* β-Ga2O3 in C2/m, Be on Ga's site next to C on O's site, charge 0, spin 1/2, on the Ga site with 4 O at a mean 1.84 Å and the O site with 3 Ga at a mean 1.87 Å, about C1 symmetry, nucleus: Ga with 3 O at 1.83 to 1.89 Å and 1 C at 1.96 Å, 1.96 Å from the atom with the most spin: r2SCAN on HSE06 geometries (remark: this charge is never the stable one; the isotropic part lacks core polarization; in a test radical the isotropic part was over 25% off the all-electron value) A_iso(⁶⁹Ga) -58.9 MHz, dipolar hyperfine coupling T(⁶⁹Ga) (A∥ = A_iso + 2T) 10.8 MHz
* zinc-blende GaAs, nearest-neighbor Vac_{As}–Si_{As} pair, charge -1, spin 1/2, about C1 symmetry, nucleus: Ga with 4 As at 2.44 to 2.46 Å, 4.12 Å from the atom with the most spin: HSE06 (remark: this charge is never the stable one; the isotropic part lacks core polarization) A_iso(⁶⁹Ga) 145 MHz, dipolar hyperfine coupling T(⁶⁹Ga) (A∥ = A_iso + 2T) 6.03 MHz
* wurtzite GaN in P63mc, Li on Ga's site next to P on N's site, charge -1, spin 1/2, about C3v symmetry, nucleus: Ga with 4 N at 1.89 to 1.97 Å, 3.62 Å from the atom with the most spin, mean of 6 alike: HSE06 (remark: the isotropic part lacks core polarization) A_iso(⁶⁹Ga) -13.0 MHz, dipolar hyperfine coupling T(⁶⁹Ga) (A∥ = A_iso + 2T) 0.25 MHz